First-principles data

With r2SCAN meta-GGA, we obtain for monoclinic SrN$_{3}$Cl (space group P2$_{1}$/m) (remark: doubtful) a hole mass (harmonic mean over directions) of 9.254 m_e. With rVV10, we obtain for monoclinic ordered Hf$_{0.5}$Zr$_{0.5}$SnS$_{4}$ (space group Cm) a hole mass (harmonic mean over directions) of 0.820 m_e, a shear modulus (Hill average) of 20.61 GPa, a Young's modulus (Hill average) of 52.19 GPa, a highest zone-centre vibration of the computed cell of 333.6 cm⁻¹, an energy of mixing from ZrSnS4 and HfSnS4 in the P3m1 structure of 0.169 meV/atom and a Poisson's ratio (Hill average) of 0.266. Calculations on monoclinic AgAl$_{2}$Se$_{3}$I (space group Cm) with DFT-LDA yield a hole mass (harmonic mean over directions) of 0.970 m_e. With DFT-LDA, we obtain for Rb2MgI3Cl (space group Immm) (remark: doubtful) a hole mass (harmonic mean over directions) of 1.056 m_e. Calculations on KAgSnCl6 (space group P312) with TASK (remark: doubtful) yield a hole mass (harmonic mean over directions) of 4.990 m_e. Calculations on tetragonal AuZn$_{2}$AlTe$_{4}$ (space group I$\bar{4}$2m) with mBJ yield a hole mass (harmonic mean over directions) of 0.406 m_e. Calculations on monoclinic ordered PbBrI$_{0.75}$Cl$_{0.25}$ (space group Cm) with HSE06 hybrid DFT (remark: doubtful) yield a hole mass (harmonic mean over directions) of 1.590 m_e. Calculations on triclinic ordered GaSbTe$_{0.5}$S$_{1.5}$Se (space group P1) with HISS (remark: doubtful) yield a hole mass (harmonic mean over directions) of 0.787 m_e. With r2SCAN meta-GGA, we obtain for monoclinic SnSi$_{2}$Ge$_{3}$ (space group Cm) a hole mass (harmonic mean over directions) of 0.113 m_e. Calculations on monoclinic Li$_{2}$AuCoO$_{4}$ (space group Pm) with DFT (PBEsol) yield a hole mass (harmonic mean over directions) of 3.115 m_e, a highest zone-centre vibration of the computed cell of 656.9 cm⁻¹ and a largest spin moment on one atom of 1.429 μB. With TASK, we obtain for monoclinic PdSiS$_{3}$ (space group C2/m) a hole mass (harmonic mean over directions) of 1.591 m_e. Calculations on Al4SnSiS2 (space group I-4) with DFT-LDA yield a hole mass (harmonic mean over directions) of 0.366 m_e, a shear modulus (Hill average) of 32.14 GPa, a Young's modulus (Hill average) of 82.59 GPa, an elastic constant C11 of 89.88 GPa and an elastic constant C12 of 54.14 GPa. Calculations on tetragonal ordered Cs$_{0.5}$Rb$_{0.5}$Au (space group P4/mmm) with DFT (PBEsol) yield a hole mass (harmonic mean over directions) of 0.131 m_e, a shear modulus (Hill average) of 8.16 GPa, a Young's modulus (Hill average) of 20.87 GPa, an elastic constant C11 of 23.09 GPa and an elastic constant C12 of 11.83 GPa. Calculations on orthorhombic FeSeS (space group Pmn2$_{1}$) with revTPSS yield a hole mass (harmonic mean over directions) of 0.726 m_e. With SCAN+rVV10, we obtain for BeSiBi2 (space group I-42d) (remark: doubtful: the gap is so narrow that the bands may be inverted) a hole mass (harmonic mean over directions) of 0.051 m_e. Calculations on cubic Li$_{2}$BeSi (space group F$\bar{4}$3m) with HLE16 yield a hole mass (harmonic mean over directions) of 0.147 m_e.